Computed values

[ωB97M-V/SMD//B3LYP-D4] HF2⁻ attack on a SiF3-OSiH3 cluster representing SiO2 with Si–O bond rupture in aqueous medium, associative pathway, 4 additional explicit waters, etchant concentration 1 mol/L (remark: this method missed its lab check): overall free-energy barrier ΔG‡ (25 °C, largest climb from the reactants or any earlier minimum, even an off-pathway one) = 25.8 kJ mol⁻¹, log₁₀(k_TST/s⁻¹) per bond (25 °C, [etchant] = 1 M) = 8.3